DFT results

[optB88-vdW] Mo (Im-3m): elastic constant C44 = 95.51 GPa [measured: C44 110 GPa (bcc, single crystal, 298 K)]